Sc<sub>2</sub>ZrNiCu<sub>2</sub>Al<sub>2</sub>Ga in Amm2 by DFT-HSE06 => near-Fermi-level density of states (DOS, window half-width ≈ 0.4 eV) 0.397 states/eV per atom, ΔH<sub>mix</sub> relative to Sc<sub>2</sub>ZrNiCu<sub>2</sub>Al<sub>3</sub> (Amm2) and Sc<sub>2</sub>ZrNiCu<sub>2</sub>Ga<sub>3</sub> (Amm2) -1.212 meV per atom